formula & symmetry & method & remark & mixing energy relative to PbS and PbTe in the Fm$\bar{3}$m structure [meV/atom] \\
\hline
cubic Pb4 S3 Te1 & Pm$\bar{3}$m & MACE-MPA-0 (machine-learned potential) & doubtful: the cell and its end members may not have kept one structure & 70.23 \\